First-principles data

r²SCAN+rVV10 predicts that the reaction O-Ni(iPr-amd)* + H2 → O-NiH* + HiPr-amd (co-reactant's ligand exchange; following O-H* + Ni(iPr-amd)2 → O-Ni(iPr-amd)* + HiPr-amd; the grafted Ni is bonded to one O and one OH of the surface; iPr-amd = N,N'-diisopropylacetamidinato) on hydroxylated (101) surface of α-cristobalite SiO2, 4.9 OH nm⁻², all single silanols (1.63 nm² surface cell) (remark: the reference surface isn't in its lowest form; the reference surface relaxed to a lower form) has an interatomic distance of the newly created Ni-H bond in the reaction product of 1.52 Å.